DFT results

Q: What does HSE give for Ga at the Al position paired with N at the O position in corundum (aluminum(III) oxide) (charge 0, spin 1/2, about C1 symmetry, nucleus: O with 4 Al at 1.87 to 2.03 Å, 2.69 Å from the atom with the most spin)?
A: The p-projected spin magnetization within the atom's PAW sphere is 0.034 electrons.